{"compound": "titanium cobalt silicide Ti3CoSi2", "space_group": "Pnnm", "system": "(1 0 0) facet, 12.6 Å thick film", "method": "r2SCAN meta-GGA", "E_vac − EF [eV]": 4.15}
{"compound": "Mn4GeS8", "system": "(001)-oriented slab, film thickness ~14 Å, plane indexed on the ordered lattice, Te replacing the outermost S atoms", "method": "DFT (PBEsol)", "remark": "doubtful", "E_vac − EF [eV]": 3.88}
{"compound": "Mg3RhAl3Si2", "space_group": "P-62m", "system": "(10-10) surface, 11.6 Å film", "method": "optB88-vdW", "E_vac − EF [eV]": 4.24}
{"compound": "TaAlSi", "system": "(0001) film, about 11 Å thick, with Ge for the outermost Al", "method": "HSE06 hybrid DFT", "E_vac − EF [eV]": 4.15}
{"compound": "palladium indium germanide Pd5In2Ge", "space_group": "Pbam", "system": "(1 0 0) facet, 5.6 Å thick film", "method": "HSE06 hybrid DFT", "E_vac − EF [eV]": 4.53}
{"compound": "lanthanum nickel copper germanide La2NiCuGe2", "space_group": "P-6m2", "system": "(11-20) facet, 6.2 Å thick film", "method": "DFT (PBEsol)", "E_vac − EF [eV]": 3.60}
{"compound": "(1 1 0)-oriented intermetallic La2YNi surface", "space_group": "Pnma", "system": "8.6 Å thick film", "method": "r2SCAN meta-GGA", "E_vac − EF [eV]": 2.89}
{"compound": "(1 1 0)-oriented intermetallic LaPtAuGa2 surface", "space_group": "P4/nmm", "system": "6.6 Å thick film", "method": "OFR2", "E_vac − EF [eV]": 3.75}
{"compound": "(1 0 0)-oriented intermetallic Ta8Sn surface", "space_group": "I4/mmm", "system": "19.6 Å thick film", "method": "r²SCAN+SOC", "E_vac − EF [eV]": 4.05}
{"compound": "(0 0 1)-oriented intermetallic RuIrCu surface", "space_group": "P4/nmm", "system": "10.8 Å thick film", "method": "r²SCAN+D3(BJ)-ATM", "E_vac − EF [eV]": 5.23}
{"compound": "YPt2Pd3", "space_group": "R-3m", "system": "(0001) surface, 14.0 Å film", "method": "r²SCAN+SOC", "E_vac − EF [eV]": 4.20}
{"compound": "(0 0 1)-oriented intermetallic Ti3MoIr surface", "space_group": "Cmcm", "system": "6.6 Å thick film", "method": "DFT (PBEsol)", "E_vac − EF [eV]": 4.56}
{"compound": "Y8IrZn2", "space_group": "C2/m", "system": "(110) surface, 9.6 Å film", "method": "r2SCAN meta-GGA", "E_vac − EF [eV]": 3.08}
{"compound": "(11-20)-oriented intermetallic CaCu3 surface", "space_group": "R-3m", "system": "6.2 Å thick film", "method": "MVS", "remark": "doubtful", "E_vac − EF [eV]": 3.86}
{"compound": "(1 0 1)-oriented intermetallic ZrPd2Zn2 surface", "space_group": "P4/mbm", "system": "10.6 Å thick film", "method": "r2SCAN meta-GGA", "E_vac − EF [eV]": 4.00}
{"compound": "(1 0 1)-oriented intermetallic Hf4TiZn5 surface", "space_group": "P4/mmm", "system": "12.6 Å thick film", "method": "HSE06 hybrid DFT", "remark": "doubtful", "E_vac − EF [eV]": 3.90}